| Formula | Space group | Case | Method | Remark | Surface energy [J/m²] |
|---|---|---|---|---|---|
| Ca5Zn3Ge4O16 | P-1 | (101) face | r2SCAN | - | 1.14 |
| Ti2Re3Al | P63/mmc | (10-13) surface | r2SCAN | - | 2.75 |
| GdAg11AlAs3Se16 | Pm | (10-1) face | r2SCAN+rVV10 | perhaps lowered by a distortion | 0.32 |
| Y3Pd5 | Cmcm | (112) face | r2SCAN | - | 1.32 |
| zinc silicon phosphide | Pca2_1 | (010) face | r2SCAN | - | 0.87 |
| InAlS3 | P31c | (10-11) face | r2SCAN+rVV10 | - | 0.69 |
| ZnBe3Se4 | Pmn2_1 | (010) face | r2SCAN+rVV10 | - | 0.60 |
| CaPd5 | P6/mmm | (30-31) surface | r2SCAN | - | 1.41 |
| cuprous oxide | Ima2 | (110) face | r2SCAN+U+rVV10 | may be polar | 1.19 |
| OsInGaAl | Pmn2_1 | (011) face | r2SCAN+rVV10 | may be polar | 1.71 |
| ZrCoGe | Pnma | (201) face | r2SCAN | - | 2.01 |
| LiSr2SbTe | P6_3/mmc | (11-28) face | r2SCAN+rVV10 | - | 0.71 |